formula  space group  system  method  remark  maximum host-atom displacement [Å]
In₅PtZr  P4/mmm  neutral indium self-interstitial (Inᵢ), 28-atom cell  r²SCAN  -  0.193
Ge₃Si₃N₈  P3  neutral lithium at an interstitial site (Liᵢ), 28-atom cell  r²SCAN  -  0.180
CoScBN  P4/nmm  neutral oxygen at an interstitial site (Oᵢ), 32-atom cell  PBEsol  -  0.574
Al₂GaAu₃  P2₁/m  neutral aluminum self-interstitial (Alᵢ), 24-atom cell  r²SCAN  -  0.485
Ga₂In₄PdLa  P4/mmm  neutral carbon at an interstitial site (Cᵢ), 32-atom cell  r²SCAN  -  0.284
GaZrSc₂N  P4/mmm  neutral zirconium self-interstitial (Zrᵢ), 30-atom cell  r²SCAN  -  1.057
Sn₂GeSi  Pm  neutral tin self-interstitial (Snᵢ), 24-atom cell  r²SCAN  -  2.713
V₂WNbS₈  P3m1  neutral lithium at an interstitial site (Liᵢ), 36-atom cell  r²SCAN+D3(BJ)  -  0.142
Mg₂CaS₃  P-3m1  neutral magnesium self-interstitial (Mgᵢ), 24-atom cell  r²SCAN  doubtful: the result may have an error that comes from the set-up or the analysis  1.546
MgBaSiS₄  P2₁/m  neutral sulfur self-interstitial (Sᵢ), 28-atom cell  HSE06  -  1.240
Ni₃RuV₄Zr₄  Amm2  neutral hydrogen at an interstitial site (Hᵢ), 36-atom cell  r²SCAN  -  0.050
Sn₃La₄  I-43d  neutral carbon at an interstitial site (Cᵢ), 28-atom cell  r²SCAN  -  0.360
SnGe₅Te₆  Cm  neutral tellurium self-interstitial (Teᵢ), 36-atom cell  r²SCAN  -  1.104
Ga₄In₄SSe₇  P1  neutral selenium self-interstitial (Seᵢ), 32-atom cell  r²SCAN+D3(BJ)  -  1.189
AlCuPdY₃Mg₃  P3  neutral oxygen at an interstitial site (Oᵢ), 27-atom cell  r²SCAN  -  0.265
Zn₅Hg₃S₄Te₄  Pm  neutral mercury self-interstitial (Hgᵢ), 32-atom cell  r²SCAN  -  2.197
SnGa₅Sr₃Ba₂  P-6m2  neutral barium self-interstitial (Baᵢ), 33-atom cell  PBEsol  -  2.143
NiAs-type nickel polonide  -  neutral polonium self-interstitial (Poᵢ), 32-atom cell  r²SCAN  -  0.550
Al₂In₃N₃As₂  Cm  neutral indium vacancy (VIn) (site 1 of 3), 30-atom cell  r²SCAN  -  0.577
Si₄C₃Sn  R3m  neutral silicon vacancy (VSi) (next to 1 C), 32-atom cell  r²SCAN  -  0.453
V₅Ta₅Si₆  Amm2  neutral nitrogen at an interstitial site (Nᵢ), 32-atom cell  r²SCAN  -  0.168
AlIn₂PAs₂  P-3m1  neutral phosphorus self-interstitial (Pᵢ), 24-atom cell  r²SCAN  -  1.812
AlGaIn₄N₆  P3  neutral oxygen at an interstitial site (Oᵢ), 36-atom cell  r²SCAN  -  0.612
Pt₃Ca₄  R-3m  neutral platinum self-interstitial (Ptᵢ), 28-atom cell  r²SCAN  -  0.025